Simulation summary

Q: What does DFT-r2SCAN give for orthorhombic Pr-Ni-Sn compound Pr2NiSn6 (space group Cmmm, #65)?
A: The mass density is 7.52 g/cc, the ΔE vs. competing phases is 9 meV atom⁻¹ and the density of states at the Fermi level is 0.39 per eV per atom.

Q: What does r2SCAN+rVV10 give for NaBi2Te4 (space group R-3m)?
A: The mass density is 6.84 g/cc, the E_coh per atom is 2.70 eV atom⁻¹ and the density of states at the Fermi level is 0.646 per eV per atom.

Task: estimate the DFT-r2SCAN result for YAu3 (space group I4/mmm).
Answer: mass density 14.17 g/cc, ΔE vs. competing phases 51 meV atom⁻¹, E_coh per atom 4.30 eV atom⁻¹ and density of states at the Fermi level 0.42 per eV per atom

Task: estimate the DFT-r2SCAN result for CaCd(AsO4)(OH) (space group C2/c).
Answer: mass density 4.22 g/cc, ΔE vs. competing phases 17 meV atom⁻¹ and E_coh per atom 4.37 eV atom⁻¹

Task: estimate the r2SCAN+U result for lutetium iron garnet (Fe5Lu3O12).
Answer: mass density 7.15 g/cc and ΔE vs. competing phases 10 meV atom⁻¹
As measured, it has a density of 7.14 g/cm³ (garnet, X-ray density).

Q: What does DFT-r2SCAN give for orthorhombic Ru-Pd-Ga compound RuPdGa2 (space group Pmma, #51)?
A: The mass density is 10.32 g/cc, the ΔE vs. competing phases is 44 meV atom⁻¹, the E_coh per atom is 4.51 eV atom⁻¹ and the density of states at the Fermi level is 0.34 per eV per atom.

Q: What does DFT-PBEsol give for tetragonal Zr-Fe compound Zr3Fe (space group I-42m, #121)?
A: The mass density is 7.30 g/cc, the ΔE vs. competing phases is 28 meV atom⁻¹ and the density of states at the Fermi level is 1.31 per eV per atom.

Task: estimate the r2SCAN+rVV10 result for Bi2Hf5N4 (space group P-3m1).
Answer: mass density 13.15 g/cc, ΔE vs. competing phases 67 meV atom⁻¹, E_coh per atom 6.70 eV atom⁻¹ and density of states at the Fermi level 0.32 per eV per atom

Task: estimate the DFT-r2SCAN result for CaAgHgScO4 (space group P2/m).
Answer: mass density 6.26 g/cc, ΔE vs. competing phases 29 meV atom⁻¹ and E_coh per atom 4.78 eV atom⁻¹

Task: estimate the r2SCAN+rVV10 result for trigonal TaSe2 (tantalum diselenide) (space group P-3, #147).
Answer: mass density 8.33 g/cc, ΔE vs. competing phases 9 meV atom⁻¹, E_coh per atom 5.51 eV atom⁻¹ and density of states at the Fermi level 0.06 per eV per atom
As measured, TaSe2 (α) has a density of 8.6 g/cm³.

Q: What does DFT-r2SCAN give for tetragonal RuNbO4 (ruthenium niobium oxide) (space group I41md, #109)?
A: The mass density is 6.39 g/cc, the E_coh per atom is 6.13 eV atom⁻¹ and the density of states at the Fermi level is 0.109 per eV per atom.

Q: What does DFT-r2SCAN give for rhombohedral V-Fe-Co compound VFe3Co4 (space group R-3m, #166)?
A: The mass density is 8.13 g/cc, the E_coh per atom is 4.87 eV atom⁻¹ and the density of states at the Fermi level is 0.37 per eV per atom.

Q: What does DFT-r2SCAN give for monoclinic Al2Te3 (aluminum telluride) (space group Cc, #9)?
A: The mass density is 4.44 g/cc, the ΔE vs. competing phases is 17 meV atom⁻¹ and the E_coh per atom is 3.34 eV atom⁻¹.
Experimentally, Al2Te3 (hexagonal) has a density of 4.5 g/cm³ (298 K). Experimentally, Al2Te3 (phase not stated) has a cohesive energy of 3.36 eV per atom (heats of formation).

Task: estimate the r2SCAN+U result for orthorhombic Y7AlW8O32 (yttrium aluminum tungsten oxide) (space group Fmm2, #42).
Answer: mass density 7.33 g/cc and ΔE vs. competing phases 79 meV atom⁻¹

Task: estimate the DFT-r2SCAN result for rhombohedral Sc-Ti-Tc compound ScTi2Tc4 (space group R-3m, #166).
Answer: mass density 8.26 g/cc, ΔE vs. competing phases 31 meV atom⁻¹, E_coh per atom 5.90 eV atom⁻¹ and density of states at the Fermi level 0.55 per eV per atom

Q: What does r2SCAN+rVV10 give for monoclinic KPb5ScO12 (potassium lead scandium oxide) (space group Cm, #8)?
A: The mass density is 7.28 g/cc, the ΔE vs. competing phases is 34 meV atom⁻¹ and the E_coh per atom is 4.35 eV atom⁻¹.

Q: What does r2SCAN+rVV10 give for hexagonal Cs-Zr-In-Bi compound CsZr3InBi4 (space group P6/mmm, #191)?
A: The mass density is 7.45 g/cc, the ΔE vs. competing phases is 185 meV atom⁻¹, the E_coh per atom is 3.82 eV atom⁻¹ and the density of states at the Fermi level is 0.62 per eV per atom.

Q: What does DFT-r2SCAN give for orthorhombic Co-Au-Hg-Sn compound Co3Au2HgSn2 (space group Fmmm, #69)?
A: The mass density is 11.74 g/cc, the ΔE vs. competing phases is 195 meV atom⁻¹, the E_coh per atom is 3.37 eV atom⁻¹ and the density of states at the Fermi level is 0.51 per eV per atom.

Task: estimate the DFT-r2SCAN result for orthorhombic CaZr2O4 (calcium zirconium oxide) (space group Cmcm, #63).
Answer: mass density 5.38 g/cc, ΔE vs. competing phases 162 meV atom⁻¹, E_coh per atom 6.78 eV atom⁻¹ and density of states at the Fermi level 0.31 per eV per atom

Task: estimate the DFT-r2SCAN result for cubic Ba2HfSnO6 (barium hafnium tin oxide) (space group Fm-3m, #225).
Answer: mass density 7.74 g/cc, ΔE vs. competing phases -8 meV atom⁻¹ and E_coh per atom 6.14 eV atom⁻¹

Task: estimate the DFT-r2SCAN result for NaNiVO4 (space group P4122).
Answer: mass density 4.36 g/cc, ΔE vs. competing phases 5 meV atom⁻¹ and E_coh per atom 5.22 eV atom⁻¹

Task: estimate the DFT-r2SCAN result for CaGa4 (space group C2/m).
Answer: mass density 5.34 g/cc, ΔE vs. competing phases -26 meV atom⁻¹, E_coh per atom 3.11 eV atom⁻¹ and density of states at the Fermi level 0.15 per eV per atom

Q: What does SCAN give for tetragonal Ru3Nb4O14 (ruthenium niobium oxide) (space group P42/mnm, #136)?
A: The mass density is 6.30 g/cc and the density of states at the Fermi level is 0.18 per eV per atom.

Q: What does DFT-PBEsol give for tetragonal MoTi4B2HTe (space group I4/mcm, #140)?
A: The mass density is 6.58 g/cc and the density of states at the Fermi level is 0.29 per eV per atom.

Q: What does DFT-r2SCAN give for Yb2ScTaO6 (space group R3)?
A: The mass density is 8.85 g/cc, the ΔE vs. competing phases is 43 meV atom⁻¹ and the E_coh per atom is 6.76 eV atom⁻¹.

Q: What does DFT-r2SCAN give for rhombohedral Hf-Co compound Hf2Co17 (space group R-3m, #166)?
A: The mass density is 9.96 g/cc, the E_coh per atom is 4.95 eV atom⁻¹ and the density of states at the Fermi level is 0.68 per eV per atom.

Q: What does DFT-r2SCAN give for orthorhombic Pd-Pt-Tl compound PdPtTl2 (space group Cmcm, #63)?
A: The mass density is 14.68 g/cc, the E_coh per atom is 3.61 eV atom⁻¹ and the density of states at the Fermi level is 0.292 per eV per atom.

Task: estimate the DFT-r2SCAN result for tetragonal Rh-Sn compound RhSn2 (space group I4/mcm, #140).
Answer: mass density 9.56 g/cc, ΔE vs. competing phases 51 meV atom⁻¹, E_coh per atom 4.34 eV atom⁻¹ and density of states at the Fermi level 0.39 per eV per atom
Experimentally, RhSn2 (CoGe2 type) has a density of 9.39 g/cm³ (low-temperature form).

Task: estimate the DFT-r2SCAN result for hexagonal LuReC2 (lutetium rhenium carbide) (space group P63/mmc, #194).
Answer: mass density 13.93 g/cc, ΔE vs. competing phases 96 meV atom⁻¹, E_coh per atom 7.09 eV atom⁻¹ and density of states at the Fermi level 0.07 per eV per atom

Q: What does r2SCAN+D4 give for ZnPTeO5F (space group P21)?
A: The mass density is 4.89 g/cc.

Q: What does DFT-r2SCAN give for tetragonal SnW2VTa4S2 (space group P4/mmm, #123)?
A: The mass density is 11.99 g/cc, the ΔE vs. competing phases is 211 meV atom⁻¹, the E_coh per atom is 6.49 eV atom⁻¹ and the density of states at the Fermi level is 0.66 per eV per atom.

Q: What does DFT-r2SCAN give for TaMo5N9 (space group Cm)?
A: The mass density is 7.82 g/cc, the ΔE vs. competing phases is 12 meV atom⁻¹ and the density of states at the Fermi level is 0.15 per eV per atom.